{"compound": "Be2GeSiAs4", "space_group": "I-4", "system": "neutral silicon vacancy defect, 40-atom supercell, elemental reference states", "method": "MACE-MPA-0 (machine-learned potential)", "defect formation enthalpy ΔHf [eV]": 2.7}
{"compound": "MnSe", "space_group": "R-3m", "system": "neutral manganese vacancy defect, Mn-rich environment, 28 atoms per supercell", "method": "PET-OMat-S (machine-learned potential)", "defect formation enthalpy ΔHf [eV]": -0.4}
{"compound": "InAlSb2", "space_group": "P-4m2", "system": "neutral aluminum-on-antimony antisite defect, 32-atom supercell, elemental reference states", "method": "PBEsol", "defect formation enthalpy ΔHf [eV]": 2.1}
{"compound": "reidite (ZrSiO4)", "system": "neutral silicon-on-zirconium antisite defect, 24-atom supercell, elemental reference states", "method": "LAK", "remark": "doubtful: it includes the strain energy of another functional's geometry", "defect formation enthalpy ΔHf [eV]": 7.0}
{"compound": "LuSH", "space_group": "P4/nmm", "system": "neutral hydrogen self-interstitial, 24-atom supercell, elemental reference states", "method": "r2SCAN+D3(BJ)", "remark": "doubtful: the cell, or its vacuum, may be too small for this result", "defect formation enthalpy ΔHf [eV]": 2.2}
{"compound": "MgZn5O6", "space_group": "R3", "system": "neutral Zn vacancy (site 2 of 3), 24-atom cell, from the pure elements", "method": "PBEsol", "defect formation enthalpy ΔHf [eV]": 5.6}
{"compound": "SnSiO4", "space_group": "I41/amd", "system": "neutral Si vacancy, 36-atom cell, from the pure elements", "method": "PBE", "defect formation enthalpy ΔHf [eV]": 14.0}
{"compound": "Si3CGe2", "space_group": "I-4m2", "system": "neutral germanium-on-silicon antisite defect (next to 2 C), 30-atom supercell, elemental reference states", "method": "PET-MAD-S 1.6 (machine-learned potential)", "defect formation enthalpy ΔHf [eV]": 0.3}
{"compound": "SnGeO4", "space_group": "P2_1/c", "system": "neutral oxygen vacancy defect (next to 1 Ge and 2 Sn), 24-atom supercell, elemental reference states", "method": "SevenNet-0 (machine-learned potential)", "defect formation enthalpy ΔHf [eV]": 3.0}
{"compound": "Ta2TiC3", "space_group": "Immm", "system": "neutral hydrogen interstitial, 30-atom supercell, elemental reference states", "method": "r2SCAN", "defect formation enthalpy ΔHf [eV]": 2.0}
{"compound": "Sn3GeSi2N8", "space_group": "Pm", "system": "neutral Sn-on-Si antisite (site 1 of 2), 28-atom cell, from the pure elements", "method": "revPBE+D3(BJ)", "remark": "doubtful: it includes the strain energy of another functional's geometry", "defect formation enthalpy ΔHf [eV]": 3.3}
{"compound": "zinc-blende TaC", "system": "neutral carbon vacancy defect, C-rich environment, 32 atoms per supercell", "method": "PET-MAD-S 1.6 (machine-learned potential)", "defect formation enthalpy ΔHf [eV]": 2.1}